Computed values

Calculations on Fm-3m K2Se(110) on Fm-3m BaO(100), fit 2 with r²SCAN+rVV10 yield an interfacial work of separation of 0.373 J/m2, a shortest interatomic distance across the interface of 2.89 Å and an interfacial dipole of 0.380 eV.
Calculations on Si(110) with a CuBSe₂(101) overlayer, coincidence cell 3 with r²SCAN+rVV10 yield an interfacial work of separation of 1.54 J/m2, a shortest interatomic distance across the interface of 2.31 Å and an interfacial dipole of -0.395 eV.
With r²SCAN+rVV10, we obtain for Cu(111)/rock salt-structured NaF(110) (remark: this method failed a lab check: a work of adhesion's change between two substrates) an interfacial work of separation of 0.530 J/m2, a metal–substrate work of adhesion W_a (not exceeding 2σ_metal) of 0.526 J/m2 and a contact angle (CA) of 136 deg.
Calculations on MgPd(110) with a Cu₂SnTe₃(010) overlayer with r²SCAN+rVV10 yield an interfacial work of separation of 1.20 J/m2, a shortest interatomic distance across the interface of 2.62 Å and a Φ(film) − Φ(substrate) of 0.475 eV.
Calculations on Si₂CN₄(100) with a trigonal SiO₂(011̄1) overlayer with r²SCAN+rVV10 yield an interfacial work of separation of 2.53 J/m2, a shortest interatomic distance across the interface of 1.61 Å and an interfacial dipole of -0.477 eV.
With r²SCAN+rVV10, we obtain for Cr(110)/anti-rutile-structured Ti₂N(101) an interfacial work of separation of 3.21 J/m2, a metal–substrate work of adhesion W_a (not exceeding 2σ_metal) of 3.21 J/m2, a contact angle (CA) of 88.6 deg and a metal–substrate distance of 1.96 Å.
With r²SCAN+rVV10, we obtain for Sr₃BiN(110) with a SiC(110) [F4̄3m] overlayer an interfacial work of separation of 1.91 J/m2, a shortest interatomic distance across the interface of 1.72 Å and an interfacial dipole of 4.02 eV.
With r²SCAN+rVV10, we obtain for InSe(0001) [P6̄m2] with a SrPd₅(0001) overlayer (remark: this method failed a lab check: work of separation) an interfacial work of separation of 1.20 J/m2.
Calculations on InP(110) with an AuI(001) overlayer, coincidence cell 2 with r²SCAN+rVV10 yield an interfacial work of separation of 0.201 J/m2, a shortest interatomic distance across the interface of 3.43 Å and an interfacial dipole of -0.203 eV.
With r²SCAN+rVV10, we obtain for cubic CdSe(111)A with a WS₂(0001) overlayer an interfacial work of separation of 0.187 J/m2, a shortest interatomic distance across the interface of 3.17 Å and an interfacial dipole of 0.130 eV.
With r²SCAN+rVV10, we obtain for P63mc MgTe(11-20) on P4mm PbTiO3(100) an interfacial work of separation of 0.809 J/m2, a shortest interatomic distance across the interface of 2.06 Å and an interfacial dipole of 1.83 eV.
Calculations on SiGe(110) with a GaSb(110) overlayer with r²SCAN+rVV10 yield an interfacial work of separation of 1.47 J/m2, a shortest interatomic distance across the interface of 2.37 Å and an interfacial dipole of -0.501 eV.
Calculations on CuInTe₂(103) with an AlB2-type YSi₂(101̄0) overlayer, coincidence cell 3 with r²SCAN+rVV10 (remark: this method failed a lab check: work of separation) yield an interfacial work of separation of 1.05 J/m2.
With r²SCAN+rVV10, we obtain for bilayer FeOCl a work of adhesion of 0.224 J/m2, a tangential stiffness of 18.5 GPa/nm and a vertical separation Δz from the lower layer's top atom to the upper layer's bottom atom of 2.66 Å.
With r²SCAN+rVV10, we obtain for F-43m BN(110) on I-42d CuBSe2(101) an interfacial work of separation of 0.472 J/m2, a shortest interatomic distance across the interface of 2.00 Å and an interfacial dipole of -0.131 eV.
With r²SCAN+rVV10, we obtain for Fm-3m Ni(111) on Im-3m Ta(110) an interfacial work of separation of 5.37 J/m2, a shortest interatomic distance across the interface of 2.40 Å and a Φ(film) − Φ(substrate) of 0.0610 eV.
With r²SCAN+rVV10, we obtain for PbI₂(0001) [4H polytype] with a Mg₃Sb₂(0001) overlayer an interfacial work of separation of 0.289 J/m2, a shortest interatomic distance across the interface of 3.08 Å and an interfacial dipole of 0.0322 eV.
Calculations on La₂O₂Se(0001) with a CdCN₂(011̄2) overlayer with r²SCAN+rVV10 yield an interfacial work of separation of 0.922 J/m2, a shortest interatomic distance across the interface of 2.30 Å and an interfacial dipole of 0.586 eV.
With r²SCAN+rVV10, we obtain for Fm-3m Ag(111) on P63/mmc Ti(0001) an interfacial work of separation of 3.37 J/m2, a shortest interatomic distance across the interface of 2.86 Å and a Φ(film) − Φ(substrate) of -0.229 eV.
With r²SCAN+rVV10, we obtain for MgF₂(100) with a CaO(100) overlayer an interfacial work of separation of 0.366 J/m2, a shortest interatomic distance across the interface of 2.05 Å and an interfacial dipole of -1.34 eV.
With r²SCAN+rVV10, we obtain for La₂SiO₅(101̄) with a HfS₂(0001) overlayer an interfacial work of separation of 0.331 J/m2, a shortest interatomic distance across the interface of 2.89 Å and an interfacial dipole of 0.0283 eV.
Calculations on MgF₂(100) with a ScAl₃(100) overlayer with r²SCAN+rVV10 (remark: this method failed a lab check: work of separation) yield an interfacial work of separation of 0.547 J/m2.
Calculations on SiC(110) [F4̄3m] with a hexagonal CdSe(101̄0) overlayer with r²SCAN+rVV10 yield an interfacial work of separation of 1.02 J/m2, a shortest interatomic distance across the interface of 2.28 Å and an interfacial dipole of 0.317 eV.
Calculations on Ni(110) with a TiSe₂(0001) overlayer with r²SCAN+rVV10 yield an interfacial work of separation of 1.69 J/m2, a shortest interatomic distance across the interface of 2.28 Å and a Φ(film) − Φ(substrate) of 1.14 eV.
With r²SCAN+rVV10, we obtain for P-3m1 Sm2O2S(01-11) on P42/mnm SnO2(100) an interfacial work of separation of 0.992 J/m2, a shortest interatomic distance across the interface of 2.04 Å and an interfacial dipole of -1.49 eV.
Calculations on C2/m Nb6C5(021) on Pm-3m ScAl3(110) with r²SCAN+rVV10 yield an interfacial work of separation of 2.80 J/m2, a shortest interatomic distance across the interface of 2.13 Å and a Φ(film) − Φ(substrate) of -0.158 eV.
With r²SCAN+rVV10, we obtain for cubic ZrO₂(110) with a GaSb(110) overlayer, coincidence cell 2 an interfacial work of separation of 0.667 J/m2, a shortest interatomic distance across the interface of 1.83 Å and an interfacial dipole of 1.33 eV.
Calculations on LiO(0001) with a WS₂(0001) overlayer with r²SCAN+rVV10 yield an interfacial work of separation of 0.416 J/m2, a shortest interatomic distance across the interface of 2.78 Å and an interfacial dipole of 1.16 eV.
With r²SCAN+rVV10, we obtain for WSe₂(0001) with a Cu₃Al(001) overlayer (remark: this method failed a lab check: work of separation) an interfacial work of separation of 0.591 J/m2.
With r²SCAN+rVV10, we obtain for AlGa₃N₄(010) [wurtzite (11-20)] with a XeIF₇(110) overlayer, coincidence cell 2 an interfacial work of separation of 0.920 J/m2, a shortest interatomic distance across the interface of 1.71 Å and an interfacial dipole of 0.970 eV.
Calculations on monoclinic HfZrO₄(001) [ferroelectric hafnia (100)] with a 4H SiC(112̄0) overlayer with r²SCAN+rVV10 yield an interfacial work of separation of 3.91 J/m2, a shortest interatomic distance across the interface of 1.68 Å and an interfacial dipole of 0.592 eV.
With r²SCAN+rVV10, we obtain for PtO₂(010) with a HfS₃(001) overlayer an interfacial work of separation of 0.293 J/m2, a shortest interatomic distance across the interface of 2.92 Å and an interfacial dipole of -0.959 eV.